DFT results

1. ZnC2S4 in P21/c, -1.5% uniaxial strain along [001], other dimensions held: r2SCAN+D3(BJ) energy relative to the unstrained cell 0.630 meV/atom, uniaxial stress, positive in tension -0.641 GPa
2. ordered K₀.₇₅Na₀.₂₅LiS in P4̄3m: WC (remark: doubtful: it includes the strain energy of another functional's geometry) formation energy -1.02 eV per atom